Calculated properties

* In2TaNbO8 (space group P2): HSE06+BSE binding energy of the first direct exciton 0.641 eV, spectral position of the lowest-energy bright exciton 4.588 eV, RI at 589 nm (incl. excitons) 2.271
* GaBr2 (space group C2/m): HSE06+BSE binding energy of the first direct exciton 0.789 eV, spectral position of the lowest-energy bright exciton 2.865 eV, RI at 589 nm (incl. excitons) 2.221
* Sr2ScBiO6 (space group I4/m): HSE06+BSE binding energy of the first direct exciton 0.553 eV, RI at 589 nm (incl. excitons) 2.165
* MgCN2 (space group R-3m): G0W0+BSE binding energy of the first direct exciton 1.514 eV, RI at 589 nm (incl. excitons) 1.869
* orthorhombic tridymite (SiO2) (space group C2221), (001) in-plane biaxial strain of +1%: HSE06+BSE binding energy of the first direct exciton 1.378 eV, RI at 589 nm (incl. excitons) 1.533 [lab value: unstrained SiO2 (amorphous): refractive index = 1.46 (infrared); unstrained SiO2 (α-quartz, P3121): exciton binding energy = 0.6 eV (single crystal, approximate, absorption edge minus first exciton peak)]
* K2TlCl3 (space group Immm), (100) in-plane biaxial strain of +1%: HSE06+BSE (remark: doubtful: the k-points may have missed a band edge, or a crossing of bands) binding energy of the first direct exciton 1.232 eV, spectral position of the lowest-energy bright exciton 3.708 eV, RI at 589 nm (incl. excitons) 1.989
* Mg2PN3 (space group Cmc21), +2% biaxial strain in the (100) plane, other dimensions held: HSE06+BSE binding energy of the first direct exciton 0.558 eV, spectral position of the lowest-energy bright exciton 5.114 eV, RI at 589 nm (incl. excitons) 2.140